DFT results

GeSnS2Se2, sheet; DFT-PBEsol; ionization potential 5.87 eV
GeS, sheet; DFT-PBEsol; ionization potential 4.61 eV
InSbTe2Se, sheet, in the BiSbTe2Se lattice; DFT-PBEsol (remark: doubtful); ionization potential 5.49 eV
SnS, sheet, in the SnSe lattice; DFT-PBE; ionization potential 5.03 eV
Hf2TiS6, sheet; DFT-PBEsol; ionization potential 6.10 eV
HfZr2S6, sheet, +0.75% uniaxial strain in its plane, at right angles to a shortest lattice vector; DFT-PBE; ionization potential 6.33 eV
Sb4S3Se3, sheet; DFT (LDA) (remark: doubtful); ionization potential 5.58 eV
WMoSe4, sheet; HSE06@PBE; ionization potential 5.36 eV
NaBiCl4, sheet, strained +1% along both in-plane axes; DFT-PBEsol; ionization potential 7.48 eV
BiSb5S9, sheet; WC; ionization potential 5.87 eV
HfSSe, sheet; WC (remark: doubtful); ionization potential 5.63 eV
SnBi2Te4, sheet; revPBE; ionization potential 4.95 eV